1. RbMg4P2As in P4/mmm, uniaxial strain ε = +1.2% along [100]: PET-OMat-S+D3(BJ) (machine-learned potential) lowest optical phonon at the zone centre (negative if imaginary) 46.20 cm⁻¹
2. BeAl2TeSe3 in P1: DFT-r2SCAN volume 24.1 Å³/atom
3. Co4PdPt3 in I4/mmm: DFT-r2SCAN density of states within about 0.2 eV of the Fermi level 0.783 states/eV per atom, spin polarisation near the Fermi level -65.07 %, largest spin moment on one atom 2.192 μB
4. SrVO2 in R-3m: CHGNet 0.3.0 (machine-learned potential) (remark: not the ground state) volume 13.6 Å³/atom
5. In3GaAs3Sb in Pmm2, in the unit cell of In3GaP3Sb: DFT-PBEsol calculated band gap 0.00 eV
6. Al2Co3RhNi2 in Fmmm: DFT-PBEsol (remark: doubtful: the cell and its end members may not have kept one structure) energy of mixing from AlCo2Ni and AlRh2Ni in the P4/mmm structure 37.47 meV/atom
7. KRbMg3GeP4 in P2, uniaxial strain ε = -1.2% along [001]: DFT-HSE06 lattice constant a 5.976 Å, lattice constant b 5.985 Å, lattice constant c 7.564 Å, density 2.587 g/cm³, mean distance to the nearest neighbour 2.676 Å, shortest distance from P to its first shell of neighbours 2.395 Å
8. In4Ga2P3Sb3 in Pmm2: DFT-r2SCAN energy of formation -0.26 eV/atom
9. SrCuPF in P4/nmm: DFT-r2SCAN volume 17.1 Å³/atom
10. Sc3AlO in Pm-3m: HISS+SOC density of states within about 0.2 eV of the Fermi level 0.584 states/eV per atom
11. LaAuZn3 in I4mm, on the lattice of SrAuZn3: DFT-HSE06 calculated band gap 0.00 eV
12. CdZn3S3Se in R3m: SevenNet-0 (machine-learned potential) (remark: without LO-TO splitting) top optical phonon 295 cm-1